According to DFT-r2SCAN, cubic Zr6CuAu (Pm-3) has a density of states at the Fermi energy of 1.18 per eV per atom. At the DFT-r2SCAN level, FeTeSe (Pmn21) shows a density of states at the Fermi energy of 0.31 per eV per atom. At the DFT-r2SCAN level, monoclinic Ba16Pt3Au5 (Cm) shows a density of states at the Fermi energy of 0.54 per eV per atom. According to DFT-r2SCAN, tetragonal TiNiIn5 (P4/mmm) has a density of states at the Fermi energy of 0.33 per eV per atom. At the DFT-r2SCAN level, monoclinic Sc2Cr4Co3C3 (C2/c) shows a density of states at the Fermi energy of 0.68 per eV per atom. According to DFT-r2SCAN, monoclinic HfZr3Si4 (Pm) has a density of states at the Fermi energy of 0.21 per eV per atom. At the r2SCAN+rVV10 level, monoclinic La6Au2ON (P21/c) shows a density of states at the Fermi energy of 0.62 per eV per atom. According to DFT-r2SCAN, triclinic TaNi8Rh6 (P-1) has a density of states at the Fermi energy of 0.95 per eV per atom.